Calculated properties

[r2SCAN] hexagonal RhBe3 intermetallic (P6_3/mmc, hexagonal): elastic shear modulus = 45 GPa, Young's modulus (Y) = 123 GPa